First-principles data

According to r2SCAN, BaCdPF (P4/nmm) has a shear modulus of 29 GPa and an elastic modulus of 74 GPa.

According to r2SCAN+rVV10, CuCoSe2 (P6_3mc) has a magnetization M of 0.00 μB per atom.

At the r2SCAN+rVV10 level, BaIn2Ge2As2 (R-3m) shows a magnetization M of 0.00 μB per atom.

At the r2SCAN+rVV10 level, InNbTe3 (P3) (remark: the magnetic order is undecided) shows a magnetization M of 0.07 μB per atom.

At the r2SCANh level, iron(III) fluoride (FeF3) (I-4) shows a magnetization M of 0.00 μB per atom.

At the r2SCAN level, Fe7Ge (I4/mmm) shows a largest local moment of 2.91 Bohr magnetons, a magnetization of 2.23 T, an absolute spin polarisation at the Fermi level of 32 % and an E(lowest non-FM order) − E(FM) of 85 meV per magnetic atom.

According to r2SCAN, NaRaP (Pnma) has a theoretical direct band gap of 1.58 eV.

At the r2SCAN level, CrNi2Ga2 (P2/m) shows a density ρ of 7.51 g cm⁻³, a decomposition energy ΔEd (compound minus competing phases) of 30 meV atom⁻¹, a cohesive energy per atom of 3.99 eV per atom and a N(EF) of 0.35 per eV per atom.

At the PBEsol+DMFT at 600 K with a fixed double counting level, MnFe3B2 (Fdd2) shows a minimum of the magnetic-ion character at the VBM and at the CBM (DMFT, 0 if gapless or if the gap is set by a wide band) of 0.00 %.

At the HSE06 level, Fe7Ta3O18 (P312) shows a theoretical band gap Eg of 3.03 eV.

At the r2SCAN level, a (110)-oriented Fe2CoCu surface (P4/mmm) shows a vacuum work function of 4.80 eV.

At the r2SCAN level, Ti3Cr3GaGe2 (P-62m) shows a density ρ of 6.35 g cm⁻³, a decomposition energy ΔEd (compound minus competing phases) of 80 meV atom⁻¹, a cohesive energy per atom of 4.27 eV per atom and a N(EF) of 0.50 per eV per atom.

According to r2SCAN, W2FePd (P-1) has a density ρ of 14.84 g cm⁻³, a decomposition energy ΔEd (compound minus competing phases) of 42 meV atom⁻¹, a cohesive energy per atom of 6.20 eV per atom and a N(EF) of 0.51 per eV per atom.

At the r2SCAN level, HfSi3 (Cmcm) shows a theoretical band gap Eg of 0.00 eV.

According to r2SCAN+rVV10, BiPtO4 (P2) (remark: the magnetic order is undecided) has a largest local moment of 0.16 Bohr magnetons, a magnetization of 0.00 T, an absolute spin polarisation at the Fermi level of 0.00 % and an E(lowest non-FM order) − E(FM) of -2 meV per magnetic atom.

According to r2SCAN, Y3NiHfN5 (C2/m) has a magnetization M of 0.00 μB per atom.

According to r2SCAN, NaTcO(AsO4) (Pna2_1) has a volume of 14.1 Å^3/atom.

According to r2SCAN, a (10-11)-oriented Sr3NiPd8 surface (R3m) has a γ_surf of 1.17 J/m^2.

According to r2SCAN, Ga7Ge2 (Pmna) has a volume of 20.1 Å^3/atom.

According to r2SCAN+rVV10, GeWTe3 (P-1) has a volume of 27.3 Å^3/atom.

According to r2SCAN, TiCN2 (R-3m) has a ΔHf of -0.54 eV per atom.

At the HSE06 level, CsFeMoO5 (Pnna) shows a theoretical direct band gap of 4.17 eV.

According to r2SCAN, wurtzite zinc oxide (P6_3mc) has a bulk modulus K of 150 GPa. Experimentally, it has a bulk modulus of 142.6 GPa (zincite, single crystal, 298 K, adiabatic, constant electric field).

At the r2SCAN+rVV10 level, NaBi2SbO6 (P2_1/c) (no spin) shows a density ρ of 7.58 g cm⁻³ and a cohesive energy per atom of 4.20 eV per atom.